With r²SCAN, we obtain for In$_{18}$WN$_{20}$ [P2$_{1}$/m] a net magnetic moment μ of 0.00 μB per atom.
Calculations on Sr2ZnSnN2 [P4mm] with r²SCAN yield a shear modulus of 34 GPa and a modulus of elasticity of 86 GPa.
Calculations on B2 MgRh with r²SCAN yield a formation enthalpy of -0.47 eV/atom.
With r²SCAN, we obtain for YCu2ScS4 [Pm] a net magnetic moment μ of 0.00 μB per atom.